Calculated properties

cubic Ba$_3$SbI$_3$ (Pm$\bar{3}$m, cubic)
functional: HSEsol
calculated E$_g$: 1.28 eV

cubic FeGa (Pm$\bar{3}$m, cubic), spin-unpolarized
functional: r2SCAN
heat of formation: 0.23 eV/atom

orthorhombic LiPN$_2$ (Pna2$_1$, orthorhombic)
functional: HSE06
calculated E$_g$: 6.44 eV

monoclinic Lu$_2$Zn$_2$O$_5$ (P2/m, monoclinic)
functional: r2SCAN
density ρ: 8.11 g/cm³
energy relative to the most stable decomposition products: 51 meV/atom
cohesive energy (E$_{coh}$): 5.69 eV/atom

monoclinic Nb$_4$Tc$_2$O$_{15}$ (C2/c, monoclinic), double counting: following, bands: pbesol, kelvin: 600
functional: PBEsol+DMFT at 600 K, paramagnetic
calculated paramagnetic-phase band gap from dynamical mean-field theory: 0.0 eV
DMFT quasiparticle mass enhancement m*/m$_b$: 1.39
DMFT-calculated electronic heat capacity coefficient per f.u.: 18.8 mJ/(mol K²)
largest long-lived local moment of the paramagnet along a single axis from dynamical mean-field theory: 0.40 μ_B
largest equal-time local moment ⟨m_z²⟩^(1/2) from dynamical mean-field theory (DMFT): 1.80 μ_B

Zr5O3 (C2)
functional: r2SCAN
magnetic moment per atom: 0.00 μ_B/atom

monoclinic Mn$_2$GeSi (P2$_1$, monoclinic), double counting: fixed, bands: pbesol, kelvin: 600
functional: PBEsol+DMFT at 600 K with a fixed double counting, paramagnetic
calculated paramagnetic-phase band gap from dynamical mean-field theory: 0.0 eV
DMFT quasiparticle mass enhancement m*/m$_b$: 2.52
DMFT-calculated electronic heat capacity coefficient per f.u.: 37.3 mJ/(mol K²)
largest long-lived local moment of the paramagnet along a single axis from dynamical mean-field theory: 1.19 μ_B
largest equal-time local moment ⟨m_z²⟩^(1/2) from dynamical mean-field theory (DMFT): 2.24 μ_B

BaV2O2F8 (P-1)
functional: HSE06
heat of formation: -3.15 eV/atom

BiHg3SeS3Br (P213)
functional: DD-r2SCANH with r2SCAN's spin-orbit coupling
calculated E$_g$: 2.62 eV

rhombohedral Mg$_2$Ti(CN$_2$)N$_2$ (R$\bar{3}$m, rhombohedral)
functional: r2SCAN+rVV10
calculated smallest direct gap: 1.80 eV

Mn3AgAsTe2 (Imm2, no. 44)
functional: r2SCAN+rVV10
density ρ: 5.86 g/cm³
energy relative to the most stable decomposition products: 101 meV/atom
cohesive energy (E$_{coh}$): 3.44 eV/atom

monoclinic KFeS$_2$ (C2/c, monoclinic)
functional: r2SCAN
heat of formation: -1.04 eV/atom

tetragonal LiCuMnGeO$_4$ (I$\bar{4}$, tetragonal), start: HSE06
functional: spin-polarised G₀W₀@HSE06
height of the lowest empty d state above the conduction band bottom from one-shot GW on top of HSE06: 3.41 eV

orthorhombic Na$_4$PdPtTe$_4$ (Pmc2$_1$, orthorhombic)
functional: r2SCAN+rVV10
heat of formation: -0.78 eV/atom

ZrTiVMn3 (P63mc), (11-23) surface, no spin
functional: PBEsol
surface formation energy: 2.99 J m-2

cubic Li$_2$CdSn (Fm$\bar{3}$m, cubic)
functional: the RPA on formation and cohesion (on r2SCAN's orbitals)
RPA atomization energy per atom: 2.12 eV/atom

monoclinic WP$_2$Se$_7$ (C2, monoclinic)
functional: r2SCAN+rVV10
calculated smallest direct gap: 0.58 eV

Al4TaNb3O16 (P2)
functional: HSE06
calculated smallest direct gap: 4.26 eV

monoclinic Ti$_3$MoN$_5$ (P2/m, monoclinic)
functional: r2SCAN
average volume per atom: 9.9 Å^3/atom

monoclinic Ti$_2$VO$_5$ (Cc, monoclinic)
functional: r2SCAN+U
magnetic moment per atom: 0.00 μ_B/atom

orthorhombic RuO$_3$ (Cmcm, orthorhombic)
functional: r2SCAN+rVV10
average volume per atom: 11.5 Å^3/atom

orthorhombic RbPO$_3$ (Cmcm, orthorhombic), (001) surface plane
functional: r2SCAN
remark: perhaps lowered by a distortion
surface formation energy: 0.37 J m-2

BaMgGeTe4 (I-4)
functional: r2SCAN+rVV10
bulk modulus K: 23 GPa

monoclinic Li$_4$SrLa$_{15}$Co$_4$O$_{32}$ (C2, monoclinic)
functional: r2SCAN+U
average volume per atom: 13.0 Å^3/atom

rhombohedral Cs$_2$SrCdI$_6$ (R3, rhombohedral), (3$\bar{2}$$\bar{1}$2) surface plane
functional: r2SCAN+rVV10
surface formation energy: 0.17 J m-2

monoclinic Zn$_3$O$_2$Se (Cc, monoclinic)
functional: r2SCAN+rVV10
density ρ: 5.84 g/cm³
energy relative to the most stable decomposition products: 105 meV/atom
cohesive energy (E$_{coh}$): 3.52 eV/atom

hexagonal FeIn$_2$AlO$_6$ (P$\bar{6}$m2, hexagonal)
functional: r2SCAN+U
calculated smallest direct gap: 2.15 eV

cubic MoF$_3$ (Pm$\bar{3}$m, cubic)
functional: r2SCAN+U
density ρ: 3.66 g/cm³
energy relative to the most stable decomposition products: 28 meV/atom
measured: MoF3 (VF3 type, rhombohedral, R-3c): density 4.64 g/cm³ (powder, directly observed density, not X-ray)

monoclinic BiTa$_2$S$_7$ (C2/m, monoclinic)
functional: r2SCAN+rVV10
heat of formation: -0.73 eV/atom

FePd2Al3 (P-3m1)
functional: r2SCAN, by a search for non-collinear orders
total magnetization from a noncollinear calculation: 0.00 μB per formula unit

monoclinic Gd$_2$CrTiO$_6$ (P2$_1$/c, monoclinic)
functional: r2SCAN+U
density ρ: 7.33 g/cm³

monoclinic Ta$_2$WO$_8$ (Cm, monoclinic)
functional: HSE06
calculated smallest direct gap: 3.54 eV